Computed values

PBE0-D3(BJ)/SMD//B3LYP-D4 with no outer waters run on aqueous conversion of [Cu(C5H7O2)(H2O)4]⁺ (octahedral, doublet, ligand bound by 2 carbonyl O) to [Cu(C5H7O2)(H2O)3]⁺ (square pyramidal, doublet, ligand bound by 2 carbonyl O), balanced by liquid water; ligand, in any protonation state: acetylacetonate (remark: not checked against measurements) finished: ΔG° at 25 °C = -5.8 kJ/mol